| Formula | Symmetry | Case | Functional | Result | experiment |
|---|---|---|---|---|---|
| Rb3Tl5 | #15 | - | r2SCAN+rVV10 | heat of formation -0.13 eV per atom | - |
| Ta4NiC | #124 | - | DFT (LDA) | heat of formation -0.24 eV per atom | - |
| TlAgSe | #64 | - | r2SCAN+rVV10 | lowest optical phonon frequency at Γ -6 1/cm; highest vibrational frequency 149 1/cm | - |
| NaYN | #129 | - | DFT (PBEsol) | volume 20.7 Å^3/atom | - |
| MgAlSi | Pnma | - | DFT (r2SCAN) | flat-surface solar absorptance 33 %; Q_LSP (−ε′/ε″) at 300 nm 1.34; reflectance at 300 nm 75 %; light transmittance τv of a layer of thickness 10 nm under daylight illumination 18 %; variation of reflectance R with polarisation at 300 nm 4 points; median-to-maximum ratio of the plasma frequencies along the three principal axes 0.88 | - |
| CsHgCl | P4/nmm | - | hybrid DFT (HSE06) | volume 42.6 Å^3/atom | - |
| InCrGeS4 | P2/m | - | DFT (r2SCAN) | maximum local moment m_max 2.68 μ_B; magnetic polarization J 0.00 T; energy change from FM to the most stable non-FM ordering -14 meV per magnetic atom | - |
| CaMgSn2O6 | #146 | carriers: electrons | PBEsol, with the gap widened to HSE06's | electronic dielectric constant with a scissor shift to the HSE06 band gap 3.5; ε_static (Eg widened to the HSE06 value) 10.8 | - |
| PON | #19 | - | HSE06, of the electrons alone, at long wavelengths | double refraction 0.190; n 1.720 | - |
| Li4H | #166 | - | DFT (r2SCAN) | heat of formation -0.15 eV per atom | - |
| RuO2 | #205 | - | DFT (r2SCAN) | magnetic moment 0.00 μB/atom | - |
| PtIrTe3 | #166 | - | r2SCAN+rVV10 | magnetic moment 0.00 μB/atom | - |
| KCoO2 | #122 | - | r2SCAN+U | calculated density 3.65 g/cm^3; energy above the lowest-energy combination of other phases 18 meV per atom | KCoO2 (tetragonal, P4/nmm): density 3.65 g/cm³ (powder, directly measured, not X-ray density) |
| CrB-type TaB | - | - | DFT (r2SCAN) | flat-surface solar absorptance 42 %; Q_LSP (−ε′/ε″) at 450 nm 0.00; reflectance at 450 nm 45 %; variation of reflectance R with polarisation at 450 nm 7 points | - |
| AlPS4 | I222 | - | the Bethe-Salpeter equation (on r2SCAN's bands) | singlet–triplet energy gap ΔEST 314.9 meV; BSE binding energy of the lowest singlet exciton 1.003 eV | - |
| Mg3Co2Ge3 | #63 | - | DFT (r2SCAN) | heat of formation -0.18 eV per atom | - |
| LiBrO3·H2O | #1 | wavelength: 532 | crystal optics for second-harmonic generation (r2SCAN's bands, shifted to HSE06's gap) | Δn at 532 nm 0.162; minimum phase-matchable second-harmonic wavelength λSH 232 nm | - |
| Pd2CuH2 | I4/mmm | - | DFT (r2SCAN) | heat of formation -0.09 eV per atom | - |
| half-Heusler YPdSb | - | - | DFT (r2SCAN) | calculated minimum direct band gap 1.12 eV | - |
| HgAsO3 | #162 | - | r2SCAN+rVV10 | lowest optical phonon frequency at Γ 31 1/cm; top of the phonon spectrum at Γ with the LO–TO correction applied 757 1/cm | - |
| NaLi2FeF6 | R3 | - | r2SCAN+U | heat of formation -2.94 eV per atom | - |
| TlPb2Bi | P4/mmm | - | PBEsol, Reuss's bound at 300 K | bulk modulus in the Reuss approximation at room temperature calculated with the PBEsol functional 41.4 GPa | - |
| Au5Cd | #189 | - | DFT (r2SCAN) | phonon-limited resistivity at room temperature along the most conductive direction (r2SCAN) 5.06 μΩ cm; ratio of the largest to the smallest principal resistivity calculated with r2SCAN 1.16; phonon-limited resistivity at 77 K from the Ziman formula (r2SCAN) 1.25 μΩ cm; temperature coefficient of resistivity (TCR) due to electron-phonon scattering at room temperature, calculated with r2SCAN 0.34 % per K; Drude mean free time of electrons at room temperature from the r2SCAN functional 12.9 fs; r2SCAN plasma frequency 8.25 eV | - |
| CsCl-type ThTe | - | - | DFT (PBEsol) | ρel-ph (T = 300 K, lowest-resistivity direction) 6.70 μΩ cm; ratio of the largest to the smallest principal resistivity 1.00; ρph(77 K) from Ziman's resistivity formula 1.28 μΩ cm; phonon-limited temperature coefficient of resistivity α (300 K) 0.348 % per K; τ_Drude(300 K) 39.0 fs; plasma frequency (PBEsol) 4.32 eV | - |
| LaCoSi2 | #63 | - | DFT (r2SCAN) | volume 17.9 Å^3/atom | - |
| SbF5 | #87 | - | DFT (r2SCAN) | heat of formation -2.40 eV per atom | - |
| LiRhH2 | R-3m | - | DFT (r2SCAN) | electrical resistivity at 300 K 14.8 μΩ cm | - |
| AgCdVO4 | Cm | - | TASK | excess of the minimum direct energy gap over Eg (DFT, TASK functional) 0.24 eV | - |
| Al4As2O9 | #55 | - | r2SCAN, of the electrons alone, at long wavelengths | n 1.834; double refraction 0.041 | - |
| CsSbS2 | #15 | - | r2SCAN, of the electrons alone | n 2.082 | - |
| ZnTe | - | - | DD-r2SCANH with spin-orbit coupling | calculated band-gap energy 2.20 eV | band gap 2.2 eV (approximate) |
| KSb2(PO4)(SO4)2 | #2 | - | DFT (r2SCAN) | electronic contribution to the dielectric constant 3.02; frequency of the lowest-lying optical mode 40 1/cm; top of the phonon spectrum at Γ with the LO–TO correction applied 1285 1/cm; dielectric factor 1/ε∞ − 1/ε0 in the Fröhlich coupling 0.261 | - |